Simulation summary

r2SCAN run on V3Nb3Ge2Si in P-62m, moments aligned ferromagnetically finished: D(E) averaged from about 0.4 eV below to about 0.4 eV above E_F = 0.390 states/eV per atom, spin polarization near E_F = -10.34 %, highest spin magnetic moment among all atomic sites = 1.423 μ_B
HSE06 run on PtBr2 in Pa-3, on the lattice of PdBr2 finished: D(E) averaged from about 0.4 eV below to about 0.4 eV above E_F = 0.419 states/eV per atom
PBEsol run on CoIn3 in P42/mnm, uniaxial [110] strain of +1.5% (remark: doubtful: the average over energy may be far from the value at the Fermi level itself, and can even change the other way) finished: D(E) averaged from about 0.4 eV below to about 0.4 eV above E_F = 0.437 states/eV per atom
r2SCAN run on WCr2PtC in P4/mmm, +1% isotropic strain within the (001) plane finished: D(E) averaged from about 0.4 eV below to about 0.4 eV above E_F = 0.689 states/eV per atom, highest spin magnetic moment among all atomic sites = 1.967 μ_B, elastic strain energy = 4.083 meV per atom, half-trace of the in-plane stress tensor (compression negative) = 4.869 GPa
LDA run on ordered CuSn0.5Si0.5P2 in C2 (remark: doubtful: the average over energy may be far from the value at the Fermi level itself, and can even change the other way) finished: D(E) averaged from about 0.4 eV below to about 0.4 eV above E_F = 0.435 states/eV per atom
r2SCAN run on TiNb2AlC2 in P63/mmc, at the lattice parameters of HfNb2AlC2 finished: D(E) averaged from about 0.4 eV below to about 0.4 eV above E_F = 0.326 states/eV per atom
rev-vdW-DF2 run on FeBi2 in I4/mcm, spins up-down-up-down finished: D(E) averaged from about 0.4 eV below to about 0.4 eV above E_F = 1.182 states/eV per atom, highest spin magnetic moment among all atomic sites = 2.234 μ_B
SOGGA run on MnFe14Si in Cmmm, +2.25% uniaxial strain along [100] finished: D(E) averaged from about 0.4 eV below to about 0.4 eV above E_F = 1.016 states/eV per atom, spin polarization near E_F = 26.79 %, highest spin magnetic moment among all atomic sites = 2.278 μ_B
mBEEF run on Fe3Au8 in C2/m, spins alternating (010) planes finished: D(E) averaged from about 0.4 eV below to about 0.4 eV above E_F = 0.549 states/eV per atom, highest spin magnetic moment among all atomic sites = 3.363 μ_B
PBEsol run on MoO2 in Pbcn finished: D(E) averaged from about 0.4 eV below to about 0.4 eV above E_F = 0.399 states/eV per atom, E − E(Pa-3) = -268.7 meV per atom
r2SCAN run on Ni6CoSi7 in P4/mmm, -1.5% biaxial strain in (100), no Poisson relaxation finished: D(E) averaged from about 0.4 eV below to about 0.4 eV above E_F = 0.310 states/eV per atom, elastic strain energy = 6.644 meV per atom, half-trace of the in-plane stress tensor (compression negative) = -6.799 GPa
optB88-vdW run on PbTa5C3Ge3 in P3m1 finished: D(E) averaged from about 0.4 eV below to about 0.4 eV above E_F = 0.578 states/eV per atom
HSE06 run on ordered SrMg0.25Zn0.75Ge in C2/m finished: D(E) averaged from about 0.4 eV below to about 0.4 eV above E_F = 0.149 states/eV per atom
SCAN run on W3GaC2 in P63/mmc finished: D(E) averaged from about 0.4 eV below to about 0.4 eV above E_F = 0.585 states/eV per atom
LDA run on HfSnSe2Te2 in P3m1, P = 1.5 GPa finished: D(E) averaged from about 0.4 eV below to about 0.4 eV above E_F = 0.305 states/eV per atom
rev-vdW-DF2 run on HfZrSnSe6 in R-3 finished: D(E) averaged from about 0.4 eV below to about 0.4 eV above E_F = 0.211 states/eV per atom